clean Co(0001), surface Co atom (bonded to 9 Co, and to Al and Cl of the adsorbate; 0.1 Å above the adsorbate-free surface's top heavy atom) beside the adsorbed product of the step AlCl3 → AlCl2* + Cl*, coverage 1.19 per nm² by RPBE ΔSCF on r²SCAN+rVV10 geometries (remark: its lab check passed, but had no case like this; its calibration, in a metal, may not carry over; the product may have lower forms; about the mean of a spin-split line) -> core-level Co 2p3/2 binding energy (from the Fermi level, calibrated to one measured line) 778.08 eV